Simulation summary

r2SCAN + SOC run on Cd2SnGeP4 (I-4), electron transport finished: Seebeck coefficient at 600 K (doping 1e+18 per cm³) = -286 μV/K, Seebeck coefficient at 600 K (doping 1e+19 per cm³) = -122 μV/K, Seebeck coefficient at 600 K (doping 1e+20 per cm³) = -88 μV/K
r2SCAN + SOC run on AgScP2Se6 (P-31c), holes finished: Seebeck coefficient at 600 K (doping 1e+18 per cm³) = 756 μV/K, Seebeck coefficient at 600 K (doping 1e+19 per cm³) = 558 μV/K, Seebeck coefficient at 600 K (doping 1e+20 per cm³) = 360 μV/K, Seebeck coefficient at 600 K (doping 1e+21 per cm³) = 167 μV/K
r2SCAN + SOC run on ZnGaAlTe3Se (P1), holes finished: Seebeck coefficient at 600 K (doping 1e+18 per cm³) = 565 μV/K, Seebeck coefficient at 600 K (doping 1e+19 per cm³) = 371 μV/K, Seebeck coefficient at 600 K (doping 1e+20 per cm³) = 204 μV/K, Seebeck coefficient at 600 K (doping 1e+21 per cm³) = 91 μV/K
HSE06 + SOC run on Ca2Sb2O2Se3 (C2/m), holes finished: Seebeck coefficient at 600 K (doping 1e+18 per cm³) = 459 μV/K, Seebeck coefficient at 600 K (doping 1e+19 per cm³) = 272 μV/K, Seebeck coefficient at 600 K (doping 1e+20 per cm³) = 115 μV/K
HSE06 + SOC run on AgHg2InTe4 (I-42m), holes finished: Seebeck coefficient at 600 K (doping 1e+18 per cm³) = 75 μV/K, Seebeck coefficient at 600 K (doping 1e+19 per cm³) = 322 μV/K, Seebeck coefficient at 600 K (doping 1e+20 per cm³) = 157 μV/K, Seebeck coefficient at 600 K (doping 1e+21 per cm³) = 54 μV/K
r2SCAN + SOC run on AgAlGeTe4 (I-4), electron transport (remark: The undoped crystal's own electrons and holes change the coefficient by 10 μV/K or more up to 10¹⁸ per cm³ at 600 K and up to 10¹⁹ at 900 K, and the second set's often at heavier doping and lower temperature too. Those values hang on the gap, and on giving electrons and holes the same relaxation time. r2SCAN usually makes a gap too narrow. HSE06 gives these bands a gap of 0.88 eV) finished: Seebeck coefficient at 600 K (doping 1e+18 per cm³) = -437 μV/K, Seebeck coefficient at 600 K (doping 1e+19 per cm³) = -280 μV/K, Seebeck coefficient at 600 K (doping 1e+20 per cm³) = -114 μV/K, Seebeck coefficient at 600 K (doping 1e+21 per cm³) = -62 μV/K
HSE06 + SOC run on Tl3SbS3 (R3m), electron transport finished: Seebeck coefficient at 600 K (doping 1e+18 per cm³) = -576 μV/K, Seebeck coefficient at 600 K (doping 1e+19 per cm³) = -379 μV/K, Seebeck coefficient at 600 K (doping 1e+20 per cm³) = -197 μV/K, Seebeck coefficient at 600 K (doping 1e+21 per cm³) = -66 μV/K
HSE06 + SOC run on K4CdBr6 (R-3c), holes (remark: The holes are so heavy that they may hop rather than move in bands, which the calculation assumes) finished: Seebeck coefficient at 600 K (doping 1e+18 per cm³) = 783 μV/K, Seebeck coefficient at 600 K (doping 1e+19 per cm³) = 585 μV/K, Seebeck coefficient at 600 K (doping 1e+20 per cm³) = 387 μV/K, Seebeck coefficient at 600 K (doping 1e+21 per cm³) = 189 μV/K
HSE06 + SOC run on CaZnF4 (I41/a), electron transport finished: Seebeck coefficient at 600 K (doping 1e+18 per cm³) = -510 μV/K, Seebeck coefficient at 600 K (doping 1e+19 per cm³) = -314 μV/K, Seebeck coefficient at 600 K (doping 1e+20 per cm³) = -136 μV/K
r2SCAN + SOC run on MgNi2H3 (Cmce), holes (remark: The undoped crystal's own electrons and holes change the coefficient by 10 μV/K or more up to 10²⁰ per cm³ at 300 K, up to 10²¹ at 600 K and up to 10²¹ at 900 K, and the second set's often at heavier doping and lower temperature too. Those values hang on the overlap, and on giving electrons and holes the same relaxation time. r2SCAN can close a real gap) finished: Seebeck coefficient at 600 K (doping 1e+18 per cm³) = 2 μV/K, Seebeck coefficient at 600 K (doping 1e+19 per cm³) = 2 μV/K, Seebeck coefficient at 600 K (doping 1e+20 per cm³) = 1 μV/K, Seebeck coefficient at 600 K (doping 1e+21 per cm³) = 0 μV/K
HSE06 + SOC run on Y4C7 (P21/c), electron transport finished: Seebeck coefficient at 600 K (doping 1e+18 per cm³) = -211 μV/K, Seebeck coefficient at 600 K (doping 1e+19 per cm³) = -270 μV/K, Seebeck coefficient at 600 K (doping 1e+20 per cm³) = -111 μV/K
HSE run on TmCuSn (P63/mmc), holes finished: Seebeck coefficient at 600 K (doping 1e+18 per cm³) = -4 μV/K, Seebeck coefficient at 600 K (doping 1e+19 per cm³) = -4 μV/K, Seebeck coefficient at 600 K (doping 1e+20 per cm³) = -5 μV/K, Seebeck coefficient at 600 K (doping 1e+21 per cm³) = -6 μV/K
HSE06 + SOC run on MgZn3S4 (I-42m), holes finished: Seebeck coefficient at 600 K (doping 1e+18 per cm³) = 701 μV/K, Seebeck coefficient at 600 K (doping 1e+19 per cm³) = 503 μV/K, Seebeck coefficient at 600 K (doping 1e+20 per cm³) = 308 μV/K, Seebeck coefficient at 600 K (doping 1e+21 per cm³) = 136 μV/K
r2SCAN + SOC run on NaCl-type samarium monobismuthide, holes (remark: The undoped crystal's own electrons and holes change the coefficient by 10 μV/K or more up to 10²¹ per cm³ at 300 K, up to 10²¹ at 600 K and up to 10²¹ at 900 K, and the second set's often at heavier doping and lower temperature too. Those values, of which some even have their sign reversed, hang on the overlap, and on giving electrons and holes the same relaxation time. r2SCAN can close a real gap. In the DFT code and without spin-orbit coupling, HSE06 gives these bands no gap) finished: Seebeck coefficient at 600 K (doping 1e+18 per cm³) = -17 μV/K, Seebeck coefficient at 600 K (doping 1e+19 per cm³) = -17 μV/K, Seebeck coefficient at 600 K (doping 1e+20 per cm³) = -16 μV/K, Seebeck coefficient at 600 K (doping 1e+21 per cm³) = 6 μV/K
r2SCAN + SOC run on Sr4PtTi3O12 (P4/m), electron transport finished: Seebeck coefficient at 600 K (doping 1e+18 per cm³) = -552 μV/K, Seebeck coefficient at 600 K (doping 1e+19 per cm³) = -354 μV/K, Seebeck coefficient at 600 K (doping 1e+20 per cm³) = -163 μV/K, Seebeck coefficient at 600 K (doping 1e+21 per cm³) = -77 μV/K
HSE06 + SOC run on Sn3O4 (P42/mbc), electrons finished: Seebeck coefficient at 600 K (doping 1e+18 per cm³) = -444 μV/K, Seebeck coefficient at 600 K (doping 1e+19 per cm³) = -252 μV/K, Seebeck coefficient at 600 K (doping 1e+20 per cm³) = -109 μV/K, Seebeck coefficient at 600 K (doping 1e+21 per cm³) = -73 μV/K